With r²SCAN+rVV10, we obtain for PbCdS₂ (space group P3m1, trigonal) (lattice fixed to that of PbCdSe₂) a mean NN distance of 2.669 angstrom and an average distance from the S site to the atoms in its nearest-neighbour shell of 2.791 angstrom.
Calculations on Rb₃InH₆ (space group Fm-3m, cubic) (lattice fixed to that of Rb₃RhH₆) with DFT-PBEsol (remark: without LO-TO splitting) yield a maximum zone-center phonon frequency (no LO-TO splitting) of 1653 cm-1.
Calculations on In₆N₂P₃As (space group P3m1, trigonal) with MACE-MPA-0 (machine-learned potential) yield a ΔHf of -0.01 eV/atom.
With DFT-r2SCAN, we obtain for TiIrBi (space group F-43m, cubic) (2 GPa) a calculated direct band gap of 1.035 eV.